r²SCAN predicts that RbHSe (#11) has a hole conductivity effective mass (directional harmonic mean) of 0.959 m_e.

N12 gives FrPbF₃ (#161) a hole conductivity effective mass (directional harmonic mean) of 0.433 m_e.

PBEsol predicts that MgHgZn3Se5 (R3m) has a hole conductivity effective mass (directional harmonic mean) of 0.175 m_e, a polycrystalline shear modulus in the Voigt-Reuss-Hill approximation of 21.08 GPa, a Hill-averaged Young's modulus of 56.31 GPa, a C11 of 89.00 GPa and a C12 of 40.97 GPa.

rev-vdW-DF2 gives PtN2O2 (R-3m) a hole conductivity effective mass (directional harmonic mean) of 3.588 m_e, a polycrystalline shear modulus in the Voigt-Reuss-Hill approximation of 26.73 GPa, a Hill-averaged Young's modulus of 66.95 GPa, a C11 of 197.4 GPa and a C12 of 50.99 GPa.

r²SCAN gives SrMg₂Ti₂O₇ (#44) a hole conductivity effective mass (directional harmonic mean) of 1.566 m_e.

SG4 predicts that NaScTi₂O₆ (#146) (remark: doubtful) has a hole conductivity effective mass (directional harmonic mean) of 2.542 m_e.

r²SCAN gives Ca3SbCl3 (Pm-3m) a hole conductivity effective mass (directional harmonic mean) of 0.403 m_e and a highest phonon frequency at q = 0 for the cell used in the calculation of 259.9 cm-1.

PBEsol predicts that In₂SeBr₂Cl₂ (#69) has a hole conductivity effective mass (directional harmonic mean) of 0.334 m_e, a polycrystalline shear modulus in the Voigt-Reuss-Hill approximation of 4.84 GPa, a Hill-averaged Young's modulus of 13.16 GPa, a highest phonon frequency at q = 0 for the cell used in the calculation of 243.3 cm-1, an energy of mixing ΔE_mix (reference states: In₂SeCl₄ and In₂SeBr₄, both in space group I4/mmm) of 0.173 meV atom⁻¹ and a VRH Poisson's ratio of 0.359.

SCAN predicts that B4CO4 (I-4) has a hole conductivity effective mass (directional harmonic mean) of 1.666 m_e.

mBJ predicts that ZnHgGe₂O₆ (#146) has a hole conductivity effective mass (directional harmonic mean) of 1.847 m_e.

TPSS gives BaTa₂Se₆ (#162) (remark: doubtful) a hole conductivity effective mass (directional harmonic mean) of 0.340 m_e.

LDA gives Mg₂NBr (#160) a hole conductivity effective mass (directional harmonic mean) of 0.750 m_e.

TASK predicts that half-Heusler NbIrGe has a hole conductivity effective mass (directional harmonic mean) of 0.629 m_e.

r²SCAN gives Sr2AgP (R-3m) (remark: doubtful: two programs disagree under PBEsol) a hole conductivity effective mass (directional harmonic mean) of 0.848 m_e.

r²SCAN predicts that Ba₂PtH₄ (#139) (remark: doubtful) has a hole conductivity effective mass (directional harmonic mean) of 1.163 m_e.

PBEsol gives CaZnP (#12) (remark: doubtful: two programs disagree under PBEsol) a hole conductivity effective mass (directional harmonic mean) of 1.084 m_e.

AM05 gives Cs₂POF₅ (#107) (remark: doubtful) a hole conductivity effective mass (directional harmonic mean) of 3.582 m_e.

r²SCAN predicts that RbBaAs (#129) (remark: doubtful: two programs disagree under PBEsol) has a hole conductivity effective mass (directional harmonic mean) of 1.546 m_e.

PBEsol predicts that BaCaZnTe₃ (#63) has a hole conductivity effective mass (directional harmonic mean) of 0.312 m_e.

GLLB-SC predicts that Ge5SnN8 (R-3m) (remark: doubtful) has a hole conductivity effective mass (directional harmonic mean) of 0.926 m_e.

r²SCAN predicts that MgHgSnPbP4 (I-4) has a hole conductivity effective mass (directional harmonic mean) of 0.119 m_e, a highest phonon frequency at q = 0 for the cell used in the calculation of 365.7 cm-1 and an energy of mixing ΔE_mix (reference states: MgHgSn₂P₄ and MgHgPb₂P₄, both in space group I4̄) of 0.235 meV atom⁻¹.

r²SCAN predicts that Cs₂CaMgBi₂ (#115) has a hole conductivity effective mass (directional harmonic mean) of 0.730 m_e.

PBEsol gives CsHg2GaSe4 (I222) a hole conductivity effective mass (directional harmonic mean) of 1.261 m_e, a polycrystalline shear modulus in the Voigt-Reuss-Hill approximation of 8.98 GPa, a Hill-averaged Young's modulus of 22.84 GPa, a VRH Poisson's ratio of 0.272, a v_L (polycrystal) of 2.170 km/s and a polycrystalline transverse sound velocity of 1.214 km/s.

r²SCAN predicts that CuMg₂GaS₄ (#82) (remark: doubtful) has a hole conductivity effective mass (directional harmonic mean) of 1.013 m_e.

HLE16 gives ZnGa₄P₄S (#160) a hole conductivity effective mass (directional harmonic mean) of 0.361 m_e.

PBEsol predicts that K₂PbSe₂ (#164) (remark: doubtful) has a hole conductivity effective mass (directional harmonic mean) of 1.358 m_e.

mBEEF gives SrH2CdO2Cl2 (P3m1) (remark: doubtful) a hole conductivity effective mass (directional harmonic mean) of 3.375 m_e.

PBEsol predicts that Li₂SrSnTe₂Se₂ (#42) has a hole conductivity effective mass (directional harmonic mean) of 0.514 m_e, a polycrystalline shear modulus in the Voigt-Reuss-Hill approximation of 13.31 GPa, a Hill-averaged Young's modulus of 34.12 GPa, a highest phonon frequency at q = 0 for the cell used in the calculation of 321.9 cm-1, an energy of mixing ΔE_mix (reference states: Li₂SrSnSe₄ and Li₂SrSnTe₄, both in space group I4̄2m) of 12.02 meV atom⁻¹ and a VRH Poisson's ratio of 0.281.

HSE06 gives Mg₅S₂Te₃ (#119) (remark: doubtful) a hole conductivity effective mass (directional harmonic mean) of 0.584 m_e.

mTASK gives LiSrTlCl₆ (#149) a hole conductivity effective mass (directional harmonic mean) of 1.944 m_e.

LDA predicts that SnZn₄Se₅ (#44) has a hole conductivity effective mass (directional harmonic mean) of 1.122 m_e.

rMS-RPBEl predicts that CdIn₂HfO₆ (#146) has a hole conductivity effective mass (directional harmonic mean) of 1.522 m_e.